{"compound": "Ge:N (Fd-3m, 3.12 at.% substitutional, N_N = 1.4×10²¹ cm⁻³)", "system": "periodic neutral impurities, r2SCAN lattice of the undoped host, spin-orbit coupling neglected, conduction band minimum taken at the L point", "method": "HSE06 on r²SCAN geometries", "remark": "not checked against measurements; its carriers are neither clearly free nor bound", "calculated VBM-referenced mean energy of the in-gap impurity band (IB) [eV]": 0.62, "calculated E_bottom(in-gap impurity band) − EV [eV]": -0.17, "calculated in-gap impurity band maximum above the valence band edge [eV]": 0.85, "fractional occupancy f of the in-gap impurity band [%]": 50, "N site-projected character of the impurity band (IB) within the bandgap [%]": 11, "contribution of the atoms neighboring N to the in-gap impurity band [%]": 33}
{"compound": "ZnO (P63mc) at a doping level of 2.6×10²¹ cm⁻³ (6.25% substitution of Zn by Ge)", "system": "periodically repeated neutral dopants, lattice constants fixed at the undoped r2SCAN values, no SOC", "method": "DFT-r2SCAN", "remark": "not checked against measurements", "calculated VBM-referenced mean energy of the in-gap impurity band (IB) [eV]": 0.79, "calculated E_bottom(in-gap impurity band) − EV [eV]": 0.13, "calculated in-gap impurity band maximum above the valence band edge [eV]": 0.99, "fractional occupancy f of the in-gap impurity band [%]": 100, "Ge site-projected character of the impurity band (IB) within the bandgap [%]": 23, "contribution of the atoms neighboring Ge to the in-gap impurity band [%]": 51}
{"compound": "C-doped GaAs (F-43m, 8.1×10²⁰ cm⁻³, 3.7% of Ga sites substituted)", "system": "periodically repeated neutral dopants, lattice constants fixed at the undoped r2SCAN values, no SOC", "method": "HSE06 on r²SCAN geometries", "remark": "not checked against measurements; its carriers are neither clearly free nor bound", "calculated VBM-referenced mean energy of the in-gap impurity band (IB) [eV]": 1.05, "calculated E_bottom(in-gap impurity band) − EV [eV]": 0.15, "calculated in-gap impurity band maximum above the valence band edge [eV]": 1.53, "fractional occupancy f of the in-gap impurity band [%]": 50, "C site-projected character of the impurity band (IB) within the bandgap [%]": 18, "contribution of the atoms neighboring C to the in-gap impurity band [%]": 32}
{"compound": "InGaZnO4 (R3m) with Sb on 25% of the Zn sites (3.1×10²¹ cm⁻³)", "system": "crystal with Ga and Zn in separate layers, periodic array of neutral dopants, at the undoped r2SCAN lattice, site symmetry m, no spin-orbit coupling", "method": "HSE06 on r²SCAN geometries", "remark": "not checked against measurements; the valence band edge is ill-defined", "calculated VBM-referenced mean energy of the in-gap impurity band (IB) [eV]": 1.69, "calculated E_bottom(in-gap impurity band) − EV [eV]": 0.88, "calculated in-gap impurity band maximum above the valence band edge [eV]": 1.95, "fractional occupancy f of the in-gap impurity band [%]": 100, "Sb site-projected character of the impurity band (IB) within the bandgap [%]": 32, "contribution of the atoms neighboring Sb to the in-gap impurity band [%]": 50}
{"compound": "4H-SiC (P63mc) with P on 6.25% of the C sites (3.0×10²¹ cm⁻³)", "system": "periodic array of neutral dopants, site beside 4 Si (hexagonal), at the undoped r2SCAN lattice, site symmetry 3m, no spin-orbit coupling", "method": "LAK on r²SCAN geometries", "remark": "not checked against measurements; another form is close in energy, and other methods may prefer it; its carriers are neither clearly free nor bound", "calculated VBM-referenced mean energy of the in-gap impurity band (IB) [eV]": 2.20, "calculated E_bottom(in-gap impurity band) − EV [eV]": 1.12, "calculated in-gap impurity band maximum above the valence band edge [eV]": 2.78, "fractional occupancy f of the in-gap impurity band [%]": 50, "P site-projected character of the impurity band (IB) within the bandgap [%]": 9, "contribution of the atoms neighboring P to the in-gap impurity band [%]": 33}
{"compound": "C-doped GaAs (F-43m, 6.9×10²⁰ cm⁻³, 3.12% of Ga sites substituted)", "system": "periodically repeated neutral dopants, lattice constants fixed at the undoped r2SCAN values, no SOC", "method": "HSE06 on r²SCAN geometries", "remark": "not checked against measurements; its carriers are neither clearly free nor bound", "calculated VBM-referenced mean energy of the in-gap impurity band (IB) [eV]": 1.18, "calculated E_bottom(in-gap impurity band) − EV [eV]": 0.54, "calculated in-gap impurity band maximum above the valence band edge [eV]": 1.32, "fractional occupancy f of the in-gap impurity band [%]": 50, "C site-projected character of the impurity band (IB) within the bandgap [%]": 15, "contribution of the atoms neighboring C to the in-gap impurity band [%]": 26}
{"compound": "4H-SiC (P63mc) with Te on 1.56% of the Si sites (7.6×10²⁰ cm⁻³)", "system": "periodic array of neutral dopants, site beside 4 C (hexagonal), at the undoped r2SCAN lattice, site symmetry 3m, no spin-orbit coupling", "method": "DFT-r2SCAN", "remark": "not checked against measurements; another form is close in energy, and other methods may prefer it", "calculated VBM-referenced mean energy of the in-gap impurity band (IB) [eV]": 1.85, "calculated E_bottom(in-gap impurity band) − EV [eV]": 1.57, "calculated in-gap impurity band maximum above the valence band edge [eV]": 1.94, "fractional occupancy f of the in-gap impurity band [%]": 100, "Te site-projected character of the impurity band (IB) within the bandgap [%]": 33, "contribution of the atoms neighboring Te to the in-gap impurity band [%]": 33}